DFT results

- CuPt in P4/mmm, no. 123, at 6 GPa: DFT (PBE) (remark: without LO-TO splitting) top optical phonon 239 cm-1
- PbZnSe2 in P3m1: DFT-LDA calculated smallest direct gap 1.373 eV